DFT results

crystal, case, method, remark, Al 2p3/2 core-electron binding energy (CEBE) from the adsorbate-free substrate's vacuum level on a scale anchored to one measured line [eV]
amorphous Al₂O₃ surface at a coverage of 7.2 OH per nm², "surface Al atom (bonded to 5 O, and to N of the adsorbate; 1.9 Å below the adsorbate-free surface's top heavy atom) beside intact adsorbed HNMe2, surface coverage 0.90 nm⁻²", r²SCAN ΔSCF on r²SCAN+rVV10 geometries, "one small patch, and a learned potential made the glass; the surface is metastable, as it has a lower form; its calibration, in a metal, may not carry over", 79.74